{"compound": "non-polar orthorhombic (Pbcn) HfO2 with La on 12.5% of the cation sites and compensating vacancies on 3.12% of the O sites, with the dopants clustered on neighbouring sites", "system": "stress-free, Hf28La4O62 cell", "method": "GGA-PBEsol", "remark": "not checked against measurements", "shortest lattice parameter of the pseudocubic cell [Å]": 5.010, "intermediate axis length of the pseudocubic unit cell [Å]": 5.224, "max(apc, bpc, cpc) [Å]": 5.653}
{"compound": "antipolar orthorhombic Hf0.5Zr0.5O2 (Pbca) with 3.12 cat.% Al, 3.12 cat.% Gd and charge-compensating oxygen vacancies (1.56% of O sites)", "system": "stress-free, one quasi-random Hf15Zr15AlGdO63 cell", "method": "r²SCAN", "remark": "not checked against measurements", "shortest lattice parameter of the pseudocubic cell [Å]": 5.034, "intermediate axis length of the pseudocubic unit cell [Å]": 5.091, "max(apc, bpc, cpc) [Å]": 5.244}
{"compound": "Hf0.5Zr0.5O2 in the tetragonal P42/nmc structure with Se substituted on 6.25% of the anion sites", "system": "stress-free, one quasi-random Hf16Zr16O60Se4 cell", "method": "r²SCAN", "remark": "not checked against measurements; the tetragonal cell is distorted, and is tetragonal only on average", "shortest lattice parameter of the pseudocubic cell [Å]": 5.167, "intermediate axis length of the pseudocubic unit cell [Å]": 5.199, "max(apc, bpc, cpc) [Å]": 5.411}
{"compound": "t-HfO2 (space group P42/nmc) with 3.12% Mg on cation sites, 1.56% compensating V_O and 1.56% uncompensated V_O, each per O site", "system": "stress-free, one quasi-random Hf31MgO62 cell", "method": "GGA-PBEsol", "remark": "not checked against measurements; the tetragonal cell is distorted, and is tetragonal only on average", "shortest lattice parameter of the pseudocubic cell [Å]": 5.046, "intermediate axis length of the pseudocubic unit cell [Å]": 5.048, "max(apc, bpc, cpc) [Å]": 5.152}